First-principles data

PBEsol predicts that ZrB12 (Fm-3m) (remark: doubtful) has an electronic density of states near the Fermi level (within about 0.4 eV) of 0.100 states/eV per atom.
PBEsol+DMFT predicts that MnAu2Al (Pmmm) (on the lattice of MnAu2Ga) has a largest local d moment surviving at long times in the paramagnet of 3.596 μ_B and a largest instantaneous d-shell moment m_inst of 3.716 μ_B.
r2SCAN gives LuHfZr₂N₄ (No. 10) a Debye temperature from elastic constants of 588.6 K.
PET-OMat-S (machine-learned potential) predicts that BaAg₄Sn (No. 216) has an aggregate compressional wave velocity VP of 3.015 km s⁻¹, a transverse wave speed cT in a polycrystalline solid of 1.366 km s⁻¹ and a Debye temperature from elastic constants of 160.0 K.
r²SCAN+SOC predicts that AgInGa5 (P4/mmm) has an average volume per atom of 19.8 Å³ per atom.
MACE-MPA-0 (machine-learned potential) predicts that LiMgCoPb (No. 216) has an E_f of 0.00 eV per atom.
TM gives Pb₅S₂SeTe₂ (No. 107) (pressurized to 2 GPa) (remark: doubtful: the gap is so narrow that the bands may be crossed or inverted) a computed electronic band gap of 0.12 eV.
r²SCAN+D3(BJ) gives V₂MoS₈ (No. 35) (pressurized to 1 GPa) an average volume per atom of 24.7 Å³ per atom.
r2SCAN gives Zr3Cu4SiGe (P-6) an E_f of -0.55 eV per atom.
r²SCAN+D3(BJ) predicts that C₃H₆N₁₀O₃ (No. 1) has a computed electronic band gap of 1.37 eV.
HSE06+BSE predicts that CCl₂F₂ (dichlorodifluoromethane) (No. 43) (pressurized to 3 GPa) (remark: doubtful: the result may have an error that comes from the set-up or the analysis) has a first bright exciton energy EX of 5.189 eV.
rVV10 predicts that ZrTaSTe₃ (No. 156) has an average volume per atom of 27.4 Å³ per atom.
PET-OMat-S (machine-learned potential) predicts that Sc₂Rh₄ZnPb (No. 166) has an average volume per atom of 16.4 Å³ per atom.
r2SCAN gives Zn₃HgS₃Se (No. 38) a direction-averaged hole mass mh (harmonic mean) of 0.319 mₑ.
PBEsol gives Y2SnGeO7 (Cm) a me* of 0.45 mₑ.
r2SCAN predicts that AgBC4N4 (P-43m) has an optical absorption threshold at 10 per micron of 4.573 eV, a reflectance at 589 nm of 6.584 %, a RI at 589 nm of 1.690, an imaginary refractive index (589 nm) of 0.000, a RI at 193 nm of 1.595 and an imaginary refractive index (193 nm) of 0.006.